At the r2SCAN, from the optical spectrum level, delta-Pd2Al3 in P-3m1 shows an intraband plasma frequency of 5.91 eV.
According to r2SCAN+rVV10, from the optical spectrum, BaPd2P2 in I4/mmm has an intraband plasma frequency of 4.74 eV.
According to r2SCAN, from the optical spectrum, Hf4ZnSi in P4/mcc, no. 124 (wavelength: 1064, thickness: 10) has an intraband plasma frequency of 3.38 eV.
According to r2SCAN+rVV10, from the optical spectrum, CaSiH in Cmcm, no. 63 has an intraband plasma frequency of 4.25 eV.
According to r2SCAN, from the optical spectrum, CaAu2Si2 in I4/mmm has an intraband plasma frequency of 5.72 eV.
According to r2SCAN, from the optical spectrum, ScPdGa in Pnma, no. 62 has an intraband plasma frequency of 4.65 eV.
According to r2SCAN+rVV10, from the optical spectrum, KTa2S4 in Pmm2 has an intraband plasma frequency of 2.07 eV.
At the r2SCAN, from the optical spectrum level, CaMgHg in Pnma, no. 62 shows an intraband plasma frequency of 4.24 eV.
According to r2SCAN+rVV10, from the optical spectrum, Rb2Au3 in Immm has an intraband plasma frequency of 4.07 eV.
At the r2SCAN+rVV10, from the optical spectrum level, Hg3I in Cmmm, no. 65 shows an intraband plasma frequency of 3.22 eV.
At the r2SCAN, from the optical spectrum level, Li2CuAl3 in P6_3/mmc, no. 194 shows an intraband plasma frequency of 4.58 eV.
At the r2SCAN, from the optical spectrum level, ThMg2 in P6_3/mmc, no. 194 shows an intraband plasma frequency of 3.10 eV.
According to r2SCAN, from the optical spectrum, CsAu3 in R-3, no. 148 has an intraband plasma frequency of 4.13 eV.
According to r2SCAN, from the optical spectrum, Li4PdPt in P6/mmm has an intraband plasma frequency of 5.61 eV.
At the r2SCAN, from the optical spectrum level, CsCl-type LiHg in Pm-3m, no. 221 shows an intraband plasma frequency of 8.39 eV.
According to r2SCAN, from the optical spectrum, SrCu4As2 in R-3m, no. 166 has an intraband plasma frequency of 2.89 eV.